Simulation summary

| Compound | Symmetry | Case | Functional | Remark | Lattice thermal conductivity κL at 200 K [W m⁻¹ K⁻¹] | Lattice thermal conductivity κL at 400 K [W m⁻¹ K⁻¹] | Lattice thermal conductivity κL at 600 K [W m⁻¹ K⁻¹] |
|---|---|---|---|---|---|---|---|
| 2H-AlN | - | Zr_Al, q = -1, S = 2/2, n_def = 1×10²⁰ cm⁻³, without phonon–carrier scattering, orientational average | r2SCAN + T-matrix and Boltzmann transport | this method missed its lab check on dopants that give free carriers; the defect's scattering is probably a little low; leaves out scattering by the defect's spin or reorientation | 161 | 92.8 | 68.4 |
| rutile GeO2 | P42/mnm | C on O's site, charge -1, 1 unpaired electron, no free-carrier scattering, 1e20 defects/cm³, averaged over directions | PBEsol (partly with r2SCAN force constants) + T-matrix and Boltzmann transport | the same calculation in r2SCAN missed its lab check on dopants that give free carriers; the defect's scattering is probably a little low; leaves out scattering by the defect's spin or reorientation | 68.1 | 29.3 | 18.7 |